Calculated properties

Within r²SCAN+rVV10, a wurtzite-phase Al0.67Sc0.33N(0001) layer between two tungsten (110) contacts held at the same potential (8 cation planes thick, ordered alloy with zigzag chains of the rarer cation, bcc W strained to fit the film, abrupt single-domain model, with 1 N added for each outermost cation at its top interface, polarized toward the top interface, planes counted from the interface that the polarization points away from) (remark: not checked against measurements) is found to have a LDOS at E_F (cation plane 1) of 0.046 per eV per cation, a LDOS at E_F (cation plane 2) of 0.0044 per eV per cation, a LDOS at E_F (cation plane 3) of 0.00052 per eV per cation, a LDOS at E_F (cation plane 4) of 6.9e-05 per eV per cation, a LDOS at E_F (cation plane 5) of 5.3e-05 per eV per cation and a LDOS at E_F (cation plane 6) of 0.00036 per eV per cation.
a shorted capacitor of polar (Pca21) ZrO2 (111) between Co(0001) electrodes (6 cation planes thick, hcp Co strained to fit the film, abrupt single-domain model, polarization counted from cubic fluorite, planes counted from the interface that the polarization points away from) was studied in r²SCAN+rVV10 (remark: not checked against measurements; an electrode reconstructed), where its LDOS at E_F (cation plane 1) equals 0.039 per eV per cation, its LDOS at E_F (cation plane 2) equals 0.0022 per eV per cation, its LDOS at E_F (cation plane 3) equals 0.00015 per eV per cation, its LDOS at E_F (cation plane 4) equals 0.00025 per eV per cation, its LDOS at E_F (cation plane 5) equals 0.0039 per eV per cation and its LDOS at E_F (cation plane 6) equals 0.079 per eV per cation.
Within r²SCAN+rVV10, an orthorhombic (Pca2_1) HfO2(001) ferroelectric capacitor with O-terminated IrO2(100) electrodes at zero bias (8 cation planes thick, rutile IrO2 strained to fit the film, abrupt single-domain model, polarization counted from cubic fluorite, polarized from bottom to top, with one O moved from the film's outermost layer into the electrode at the bottom interface, one per 79 Å², neutral cell, planes counted from the interface that the polarization points away from) (remark: not checked against measurements; the electrode is strained by up to 5.1%; the film became distorted at an interface) is found to have a LDOS at E_F (cation plane 1) of 0.057 per eV per cation, a LDOS at E_F (cation plane 2) of 0.0020 per eV per cation, a LDOS at E_F (cation plane 3) of 0.00022 per eV per cation, a LDOS at E_F (cation plane 4) of 1.7e-05 per eV per cation, a LDOS at E_F (cation plane 5) of 1.6e-05 per eV per cation and a LDOS at E_F (cation plane 6) of 0.00018 per eV per cation.
Within r²SCAN+rVV10, a wurtzite-phase AlN(0001) layer between two platinum (111) contacts held at the same potential (8 cation planes thick, fcc Pt strained to fit the film, abrupt single-domain model, with 1/3 N added for each outermost cation at its top interface, polarized toward the top interface, planes counted from the interface that the polarization points away from) (remark: not checked against measurements; an electrode reconstructed) is found to have a LDOS at E_F (cation plane 1) of 0.0068 per eV per cation, a LDOS at E_F (cation plane 2) of 0.0012 per eV per cation, a LDOS at E_F (cation plane 3) of 0.00014 per eV per cation, a LDOS at E_F (cation plane 4) of 1.7e-05 per eV per cation, a LDOS at E_F (cation plane 5) of 2.5e-05 per eV per cation and a LDOS at E_F (cation plane 6) of 0.00019 per eV per cation.